Q: What does r2SCAN give for the (0001) surface of Ta6Fe7 (space group R-3m) (ending in 3 Fe over Ta and, on the other side, ending in Ta over Fe)?
A: The mean E_surf is 2.90 J m⁻² and the average tensile surface stress (τ_11 + τ_22)/2 is 1.8 N/m.

Task: estimate the r2SCAN result for the (001) facet of monoclinic Cu₃In₂GaSe₆ (space group C2) (terminated by CuInSe₂ over CuSe and, on the other side, terminated by CuSe over Ga).
Answer: mean E_surf 0.41 J m⁻² and average tensile surface stress (τ_11 + τ_22)/2 0.3 N/m

Task: estimate the r2SCAN result for the (001) facet of monoclinic ZnSiAsP (space group Cc) (terminated by half a layer of AsP over ZnSi).
Answer: mean E_surf 1.14 J m⁻², offset of the empty surface band minimum below the bulk CBM 0.59 eV and average tensile surface stress (τ_11 + τ_22)/2 1.3 N/m

Q: What does r2SCAN give for the (100) facet of orthorhombic PrCo₂In (space group Pmma) (terminated by Co over PrCoIn and, on the other side, terminated by PrCoIn over Co)?
A: The mean E_surf is 1.29 J m⁻² and the average tensile surface stress (τ_11 + τ_22)/2 is 1.5 N/m.

Q: What does r2SCAN give for the (100) facet of orthorhombic NbFeP (space group Pnma) (terminated by half a layer of Nb over Nb and, on the other side, terminated by half a layer of Nb over Fe)?
A: The mean E_surf is 3.09 J m⁻² and the average tensile surface stress (τ_11 + τ_22)/2 is 0.9 N/m.

Q: What does r2SCAN give for the (0001) facet of hexagonal NbCrGe (space group P6̄2m) (terminated by Nb₃Ge over Cr₃Ge₂ and, on the other side, terminated by Cr₃Ge₂ over Nb₃Ge)?
A: The mean E_surf is 2.17 J m⁻² and the average tensile surface stress (τ_11 + τ_22)/2 is 1.4 N/m.

Q: What does r2SCAN give for the (101̄0) facet of hexagonal HoMgIn (space group P6̄2m) (terminated by Mg over In and, on the other side, terminated by HoMgIn over Mg)?
A: The mean E_surf is 1.25 J m⁻² and the average tensile surface stress (τ_11 + τ_22)/2 is 0.6 N/m.

Q: What does r2SCAN give for the (331̄) facet of monoclinic ZnBe₂Se₃ (space group Cc) (terminated by Se over ZnBe₂Se₂ and, on the other side, terminated by ZnBe₂Se₂ over Se)?
A: The mean E_surf is 0.50 J m⁻², the offset of the empty surface band minimum below the bulk CBM is 0.28 eV and the average tensile surface stress (τ_11 + τ_22)/2 is 0.4 N/m.

Task: estimate the r2SCAN result for the (0001) surface of Y2Rh3Pt (space group R-3m) (ending in Pt over Y and, on the other side, ending in Y over 3 Rh).
Answer: mean E_surf 1.92 J m⁻² and average tensile surface stress (τ_11 + τ_22)/2 3.0 N/m

Task: estimate the r2SCAN result for the (10-10) surface of MgGa2 (space group P63/mmc) (ending in Mg over Ga and, on the other side, ending in Ga over Ga).
Answer: mean E_surf 0.92 J m⁻² and average tensile surface stress (τ_11 + τ_22)/2 0.7 N/m

Task: estimate the r2SCAN result for the (114̄) facet of monoclinic Cu₁₀Hg₃Zn₂Sn₅S₂₀ (space group C2) (terminated by Hg₃Zn₂Sn₅S₁₀ over Cu₁₀S₁₀ and, on the other side, terminated by Cu₁₀S₁₀ over Hg₃Zn₂Sn₅S₁₀).
Answer: mean E_surf 0.48 J m⁻² and average tensile surface stress (τ_11 + τ_22)/2 0.6 N/m

Task: estimate the r2SCAN result for the (311) surface of Ti8CN7 (space group Fm-3m) (ending in N (out of CN3) over half a plane of Ti, 3 N (out of 4 N) and 4 Ti and, on the other side, ending in N (out of 4 N) over half a plane of Ti, CN2 (out of CN3) and 4 Ti).
Answer: mean E_surf 2.50 J m⁻² and average tensile surface stress (τ_11 + τ_22)/2 1.6 N/m

Q: What does r²SCAN+rVV10 give for the (100) facet of orthorhombic HgZn₃Se₄ (space group Pmn2₁) (terminated by HgZnSe₂ over Se and, on the other side, terminated by Se over 2 Zn)?
A: The mean E_surf is 0.43 J m⁻² and the average tensile surface stress (τ_11 + τ_22)/2 is 0.3 N/m.

Q: What does r2SCAN give for the (100) facet of Ta₆Co₁₆Si₇ G phase (terminated by 4 Si over Ta and, on the other side, terminated by Ta over 4 Co)?
A: The mean E_surf is 3.03 J m⁻² and the average tensile surface stress (τ_11 + τ_22)/2 is 1.8 N/m.

Q: What does r2SCAN give for the (101) facet of tetragonal Fe₇Co (space group P4/mmm) (terminated by 2 Fe over 2 Fe and FeCo and, on the other side, terminated by 2 Fe over FeCo)?
A: The mean E_surf is 2.81 J m⁻² and the average tensile surface stress (τ_11 + τ_22)/2 is 1.1 N/m.

Task: estimate the r2SCAN result for the (100) facet of delta-Ti₃Hg (space group Pm3̄m) (terminated by TiHg over 2 Ti and, on the other side, terminated by 2 Ti over TiHg).
Answer: mean E_surf 1.85 J m⁻² and average tensile surface stress (τ_11 + τ_22)/2 0.0 N/m

Q: What does r2SCAN give for the (10-11) surface of BaLaPd4Sn2 (space group P-6m2) (ending in Pd over La and, on the other side, ending in Pd over Sn)?
A: The mean E_surf is 0.98 J m⁻² and the average tensile surface stress (τ_11 + τ_22)/2 is 0.5 N/m.

Q: What does r2SCAN give for the (0001) surface of TiCuSn (space group P63mc) (ending in Ti over Cu and, on the other side, ending in Sn over Cu)?
A: The mean E_surf is 1.41 J m⁻² and the average tensile surface stress (τ_11 + τ_22)/2 is 0.6 N/m.

Q: What does r2SCAN give for the (100) facet of tetragonal Ti₂Ga₃ (space group P4/m) (terminated by Ga over Ga and Ti and, on the other side, terminated by Ga over Ti)?
A: The mean E_surf is 1.67 J m⁻² and the average tensile surface stress (τ_11 + τ_22)/2 is 2.3 N/m.

Q: What does r2SCAN give for the (0001) facet of Nb₂InC MAX phase (terminated by Nb over C and, on the other side, terminated by In over Nb)?
A: The mean E_surf is 1.91 J m⁻² and the average tensile surface stress (τ_11 + τ_22)/2 is 1.4 N/m.

Q: What does r2SCAN give for the (101) surface of AgCuCdSiSe4 (space group I-4) (ending in half a plane of Cd over Se)?
A: The mean E_surf is 0.41 J m⁻² and the average tensile surface stress (τ_11 + τ_22)/2 is -0.2 N/m.

Q: What does r2SCAN give for the (001) facet of monoclinic BaGaN (space group C2/m) (terminated by half a layer of Ba over N and, on the other side, terminated by half a layer of Ba over 2 Ga)?
A: The mean E_surf is 0.87 J m⁻² and the average tensile surface stress (τ_11 + τ_22)/2 is 0.1 N/m.

Q: What does r2SCAN give for the (101) facet of tetragonal Pt₅AgSi (space group P4/mmm) (terminated by half a layer of Pt over Pt and AgSi and, on the other side, terminated by half a layer of Pt over Pt and Pt)?
A: The mean E_surf is 1.78 J m⁻² and the average tensile surface stress (τ_11 + τ_22)/2 is 1.4 N/m.

Task: estimate the r2SCAN result for the (001) surface of MgCo6AsP3 (space group Amm2) (ending in Mg over Co and, on the other side, ending in 2 Co over P).
Answer: mean E_surf 1.98 J m⁻² and average tensile surface stress (τ_11 + τ_22)/2 1.0 N/m